NbMo₃ in P4/mmm, No. 123 | PBEsol | elastic constant C33: 455.1 GPa | elastic constant C44: 93.38 GPa | Poisson's ratio (Hill average): 0.308 | longitudinal speed of sound in a polycrystal: 6.380 km/s | transverse speed of sound in a polycrystal: 3.359 km/s | elastic Debye temperature: 445.4 K
Mo₂ZrS₃Te₃ in P3m1, No. 156 | rVV10 | elastic constant C33: 47.45 GPa | elastic constant C44: 13.41 GPa | Poisson's ratio (Hill average): 0.264
V2C in P-31m | PBEsol | elastic constant C33: 460.4 GPa | elastic constant C44: 141.4 GPa | Poisson's ratio (Hill average): 0.278 | longitudinal speed of sound in a polycrystal: 8.709 km/s | transverse speed of sound in a polycrystal: 4.831 km/s | elastic Debye temperature: 728.9 K; vs measured: VC0.5 (alloy, orthorhombic, Pbcn): Debye temperature = 490 K (calorimetric)
HfTaCu in P4/mmm, No. 123 | PBEsol | elastic constant C33: 178.5 GPa | elastic constant C44: 80.94 GPa | Drude plasma energy (mean over directions): 4.329 eV | Drude plasma energy (in the basal plane): 4.756 eV | Drude plasma energy (along c): 3.311 eV | resistivity times mean free path, ρλ (mean over directions): 9.446 10⁻¹⁶ Ω m²
YRu₂GeAs in I4mm, No. 107 | HSE03 | elastic constant C33: 248.8 GPa | elastic constant C44: 72.57 GPa | Poisson's ratio (Hill average): 0.269 | longitudinal speed of sound in a polycrystal: 5.654 km/s | transverse speed of sound in a polycrystal: 3.179 km/s | elastic Debye temperature: 406.9 K
YAg₂Si₂ in I4/mmm, No. 139 | BEEF-vdW | elastic constant C33: 161.6 GPa | elastic constant C44: 61.82 GPa | Poisson's ratio (Hill average): 0.268 | longitudinal speed of sound in a polycrystal: 5.081 km/s | transverse speed of sound in a polycrystal: 2.860 km/s | elastic Debye temperature: 356.3 K
Zr₄RhGe in I422, No. 97 | HSE06 | elastic constant C33: 158.5 GPa | elastic constant C44: 40.30 GPa | Poisson's ratio (Hill average): 0.385 | longitudinal speed of sound in a polycrystal: 4.817 km/s | transverse speed of sound in a polycrystal: 2.082 km/s | elastic Debye temperature: 259.4 K
Sr₂AuN in R3m, No. 160 | PBEsol | elastic constant C33: 93.45 GPa | elastic constant C44: 27.47 GPa | Poisson's ratio (Hill average): 0.286 | longitudinal speed of sound in a polycrystal: 3.446 km/s | transverse speed of sound in a polycrystal: 1.885 km/s | elastic Debye temperature: 219.2 K
Ba₂RuRhGe₂ in P-4m2, No. 115 | vdW-DF-C09 | elastic constant C33: 35.06 GPa | elastic constant C44: 12.74 GPa | Poisson's ratio (Hill average): 0.251 | longitudinal speed of sound in a polycrystal: 3.284 km/s | transverse speed of sound in a polycrystal: 1.893 km/s | elastic Debye temperature: 215.0 K
Sn₃S₅Te in P3m1, No. 156 | rVV10 | elastic constant C33: 33.32 GPa | elastic constant C44: 8.39 GPa | Poisson's ratio (Hill average): 0.303
Ag₃BiS₄ in I-42m, No. 121 | PBEsol | elastic constant C33: 69.44 GPa | elastic constant C44: 17.40 GPa | Poisson's ratio (Hill average): 0.415 | longitudinal speed of sound in a polycrystal: 3.691 km/s | transverse speed of sound in a polycrystal: 1.406 km/s | elastic Debye temperature: 164.7 K
Sc₃Pt₂ in P-3m1, No. 164 | PBEsol | elastic constant C33: 178.8 GPa | elastic constant C44: 56.43 GPa | Poisson's ratio (Hill average): 0.323 | longitudinal speed of sound in a polycrystal: 4.545 km/s | transverse speed of sound in a polycrystal: 2.322 km/s | elastic Debye temperature: 286.1 K
Sr2ZnSe2F2 in P-4m2 | WC | elastic constant C33: 76.39 GPa | elastic constant C44: 38.15 GPa | Poisson's ratio (Hill average): 0.265 | longitudinal speed of sound in a polycrystal: 4.472 km/s | transverse speed of sound in a polycrystal: 2.527 km/s | elastic Debye temperature: 307.2 K
Zr3RuPd2Al3 in P-62m | PBEsol | elastic constant C33: 198.6 GPa | elastic constant C44: 57.15 GPa | Poisson's ratio (Hill average): 0.402 | longitudinal speed of sound in a polycrystal: 5.137 km/s | transverse speed of sound in a polycrystal: 2.084 km/s | elastic Debye temperature: 271.7 K
Ta₂NbSiC₄ in P3m1, No. 156 | PBEsol | elastic constant C33: 377.5 GPa | elastic constant C44: 53.61 GPa | Poisson's ratio (Hill average): 0.340 | longitudinal speed of sound in a polycrystal: 6.097 km/s | transverse speed of sound in a polycrystal: 3.002 km/s | elastic Debye temperature: 426.9 K
KIrSe2 in P-3m1 | PBEsol0 | elastic constant C33: 94.13 GPa | elastic constant C44: 31.07 GPa | Poisson's ratio (Hill average): 0.263 | longitudinal speed of sound in a polycrystal: 4.104 km/s | transverse speed of sound in a polycrystal: 2.327 km/s | elastic Debye temperature: 273.2 K
Pt₅Cd in P4/mmm, No. 123 | PBEsol | elastic constant C33: 309.6 GPa | elastic constant C44: 75.12 GPa | Poisson's ratio (Hill average): 0.381 | longitudinal speed of sound in a polycrystal: 4.083 km/s | transverse speed of sound in a polycrystal: 1.791 km/s | elastic Debye temperature: 241.3 K
Ti₃ReNi₂ in P4/mmm, No. 123 | HSE06 | elastic constant C33: 282.0 GPa | elastic constant C44: 64.70 GPa | Poisson's ratio (Hill average): 0.341 | longitudinal speed of sound in a polycrystal: 5.681 km/s | transverse speed of sound in a polycrystal: 2.793 km/s | elastic Debye temperature: 388.4 K
LuGeS in P4/nmm, No. 129 | r2SCAN | elastic constant C33: 169.6 GPa | elastic constant C44: 40.10 GPa | Poisson's ratio (Hill average): 0.228 | longitudinal speed of sound in a polycrystal: 4.676 km/s | transverse speed of sound in a polycrystal: 2.776 km/s | elastic Debye temperature: 339.0 K
AcAgOTe in P4/nmm, No. 129 | CAM-B3LYP | elastic constant C33: 73.69 GPa | elastic constant C44: 26.45 GPa | Poisson's ratio (Hill average): 0.287 | longitudinal speed of sound in a polycrystal: 3.510 km/s | transverse speed of sound in a polycrystal: 1.919 km/s | elastic Debye temperature: 219.6 K
TaNb2Pt3 in P4/mmm | PBEsol | elastic constant C33: 444.2 GPa | elastic constant C44: 165.9 GPa | Drude plasma energy (mean over directions): 6.490 eV | Drude plasma energy (in the basal plane): 6.735 eV | Drude plasma energy (along c): 5.971 eV | resistivity times mean free path, ρλ (mean over directions): 8.340 10⁻¹⁶ Ω m²
RuRh₄Al₅ in P4/m, No. 83 | PBEsol | elastic constant C33: 374.7 GPa | elastic constant C44: 123.3 GPa | Poisson's ratio (Hill average): 0.259 | longitudinal speed of sound in a polycrystal: 6.803 km/s | transverse speed of sound in a polycrystal: 3.880 km/s | elastic Debye temperature: 544.6 K
MgLa₂YN in P4/mmm, No. 123 | PBEsol | elastic constant C33: 54.05 GPa | elastic constant C44: 39.86 GPa | Poisson's ratio (Hill average): 0.265 | longitudinal speed of sound in a polycrystal: 4.081 km/s | transverse speed of sound in a polycrystal: 2.307 km/s | elastic Debye temperature: 264.4 K
CaZrP in P4/nmm, No. 129 | PBEsol | elastic constant C33: 134.5 GPa | elastic constant C44: 47.93 GPa | Drude plasma energy (mean over directions): 3.032 eV | Drude plasma energy (in the basal plane): 3.651 eV | Drude plasma energy (along c): 0.954 eV | resistivity times mean free path, ρλ (mean over directions): 27.45 10⁻¹⁶ Ω m²